Crystal & Space group & System & Theory & Remark & Result \\
\hline
HfIn$_2$ & P4/mmm, No. 123 & - & r²SCAN & - & mass per unit volume 9.630 g/cc; average nearest-neighbor distance 2.951 Å; lattice constant a 3.107 Å; c 7.291 Å; mean bond length between the Hf site and its 12 nearest neighbours 3.113 Å \\
V$_4$NbSi$_4$ & I4/m, No. 87 & - & PET-OMat-S (machine-learned potential) & - & lowest optical phonon frequency at Γ (imaginary shown as negative) -132.5 cm-1 \\
MnFe & Cmmm, No. 65 & - & PBEsol & doubtful & cell volume per atom 10.4 Å^3/atom \\
ordered SrScIn$_{0.75}$Ga$_{0.25}$ & I4mm, No. 107 & uniaxial [110] strain of -1% & PET-OMat-S (machine-learned potential) & without LO-TO splitting & ω$_{max}$(Γ) 214 cm-1 \\
ordered Ga$_{0.6}$Al$_{0.4}$As$_{0.4}$Sb$_{0.6}$ & R3m, No. 160 & - & SCAN+rVV10 & - & cell volume per atom 26.1 Å^3/atom \\
CrNb$_2$CN$_2$ & Immm, No. 71 & - & r²SCAN & - & lattice constant a 3.087 Å; lattice parameter b 4.334 Å; c 9.327 Å; mass per unit volume 7.394 g/cc; average nearest-neighbor distance 2.134 Å; shortest Nb nearest-neighbour distance 2.147 Å \\
ScFClI & R3m & - & r2SCAN+D3(BJ) & doubtful & m$_e$* 1.55 m0 \\
ZrTa$_3$SiGe$_3$Te$_4$ & Cm, No. 8 & - & HSE06+D3(BJ) & - & calculated electronic band gap 0.00 eV \\